Within PBEsol (partly with r2SCAN force constants) + T-matrix and Boltzmann transport, Mg substituting for C in 4H-silicon carbide (P63mc) (4H polytype, quasi-cubic (k) C site, charge +4, Mg relaxed off the site, like an interstitial beside a vacancy, no free-carrier scattering, averaged over directions) (remark: the same calculation in r2SCAN missed its lab check on dopants that give free carriers; the defect's scattering is probably a little low; rough, as it's largely extrapolated to long waves; from a small supercell, whose images affect the defect strongly; rough, as an atom is too loosely held to be harmonic) is found to have a lattice thermal conductivity at 300 K for a defect concentration of 1 × 10²¹ cm⁻³ of 42.5 W/(m·K).